Simulation summary

Task: estimate the PET-OMat-S (machine-learned potential) result for C4Cr2TaW (C2/m) (remark: without LO-TO splitting).
Answer: highest Γ-point phonon frequency 665 1/cm